First-principles data

compound; space group; functional; result
orthorhombic La4Cu3Zn; Pmm2, orthorhombic; r²SCAN; "average Bader volume per La atom 27.0 Å³; average Bader volume per Cu atom 23.0 Å³; average Bader volume per Zn atom 24.6 Å³"
Ta5Nb4Mo; P4/mmm; r²SCAN; "average Bader volume per Ta atom 18.1 Å³; average Bader volume per Nb atom 17.1 Å³; average Bader volume per Mo atom 18.3 Å³"
Pd2AuZn4; I4/mmm; r²SCAN; "average Bader volume per Pd atom 18.3 Å³; average Bader volume per Au atom 20.7 Å³; average Bader volume per Zn atom 13.3 Å³"
cubic Nb6SnBi; Pm-3, cubic; r²SCAN; "average Bader volume per Nb atom 17.5 Å³; average Bader volume per Sn atom 22.1 Å³; average Bader volume per Bi atom 24.2 Å³"
monoclinic Mg8RhCu2; C2/m, monoclinic; r²SCAN; "average Bader volume per Mg atom 7.7 Å³; average Bader volume per Rh atom 55.2 Å³; average Bader volume per Cu atom 41.9 Å³"
monoclinic Na2MnNpSe4; P2/m, monoclinic; r²SCAN; "average Bader volume per Na atom 9.6 Å³; average Bader volume per Mn atom 13.2 Å³; average Bader volume per Np atom 20.1 Å³; average Bader volume per Se atom 35.7 Å³"
RbSrCdCl5; C2/c; r2SCAN+rVV10; "average Bader volume per Rb atom 29.5 Å³; average Bader volume per Sr atom 18.8 Å³; average Bader volume per Cd atom 20.3 Å³; average Bader volume per Cl atom 37.4 Å³"
triclinic UI4Br; P-1, triclinic; r2SCAN+rVV10; "average Bader volume per U atom 20.4 Å³; average Bader volume per I atom 47.6 Å³; average Bader volume per Br atom 40.5 Å³"
AgGa(SeO3)2; Pnma; r²SCAN; "average Bader volume per Ag atom 19.1 Å³; average Bader volume per Ga atom 7.0 Å³; average Bader volume per Se atom 14.4 Å³; average Bader volume per O atom 12.8 Å³"
Y2MgIr4Ge3; P-4m2; r²SCAN; "average Bader volume per Y atom 15.1 Å³; average Bader volume per Mg atom 5.4 Å³; average Bader volume per Ir atom 24.4 Å³; average Bader volume per Ge atom 15.6 Å³"
Sc2NbZn; P4/mmm; r²SCAN; "average Bader volume per Sc atom 12.4 Å³; average Bader volume per Nb atom 29.3 Å³; average Bader volume per Zn atom 23.9 Å³"
orthorhombic BaNi5P2; Immm, orthorhombic; r²SCAN; "average Bader volume per Ba atom 22.7 Å³; average Bader volume per Ni atom 12.9 Å³; average Bader volume per P atom 14.7 Å³"
LaSeS; P4/nmm; r²SCAN; "average Bader volume per La atom 20.3 Å³; average Bader volume per Se atom 24.6 Å³; average Bader volume per S atom 27.8 Å³"
Cu3Al; P4/mmm; r²SCAN; "average Bader volume per Cu atom 13.7 Å³; average Bader volume per Al atom 7.3 Å³"
tetragonal ScNi2Ge2Si; I4/mmm, tetragonal; r²SCAN; "average Bader volume per Sc atom 11.2 Å³; average Bader volume per Ni atom 14.5 Å³; average Bader volume per Ge atom 17.3 Å³; average Bader volume per Si atom 15.2 Å³"
tetragonal Ca2Cu4InSn3; P-4m2, tetragonal; r²SCAN; "average Bader volume per Ca atom 14.9 Å³; average Bader volume per Cu atom 18.4 Å³; average Bader volume per In atom 23.6 Å³; average Bader volume per Sn atom 27.0 Å³"
monoclinic BiCdI; P21/m, monoclinic; r2SCAN+rVV10; "average Bader volume per Bi atom 39.4 Å³; average Bader volume per Cd atom 25.2 Å³; average Bader volume per I atom 42.5 Å³"
Na2EuIO6; P21/c; r²SCAN; "average Bader volume per Na atom 8.4 Å³; average Bader volume per Eu atom 15.2 Å³; average Bader volume per I atom 8.3 Å³; average Bader volume per O atom 14.9 Å³"
cubic Ba2DyBiO6; Fm-3m, cubic; r²SCAN; "average Bader volume per Ba atom 23.8 Å³; average Bader volume per Dy atom 12.7 Å³; average Bader volume per Bi atom 11.9 Å³; average Bader volume per O atom 14.5 Å³"
Tutton's salt Cs2Mg(SO4)2·6H2O; -; r²SCAN; "average Bader volume per Cs atom 36.6 Å³; average Bader volume per Mg atom 4.7 Å³; average Bader volume per H atom 1.7 Å³; average Bader volume per S atom 3.6 Å³; average Bader volume per O atom 18.0 Å³"
Zr3Co2RhGa3; P-62m; r²SCAN; "average Bader volume per Zr atom 14.0 Å³; average Bader volume per Co atom 17.3 Å³; average Bader volume per Rh atom 19.2 Å³; average Bader volume per Ga atom 16.1 Å³"
SrTiO3; Imma; r²SCAN; "average Bader volume per Sr atom 15.4 Å³; average Bader volume per Ti atom 6.7 Å³; average Bader volume per O atom 12.5 Å³"
cubic Gd3Au3Sb4; I-43d, cubic; r2SCAN+rVV10; "average Bader volume per Gd atom 18.1 Å³; average Bader volume per Au atom 24.6 Å³; average Bader volume per Sb atom 28.7 Å³"
Ca6Al7O16; I-43d; r²SCAN; "average Bader volume per Ca atom 14.5 Å³; average Bader volume per Al atom 3.6 Å³; average Bader volume per O atom 19.9 Å³"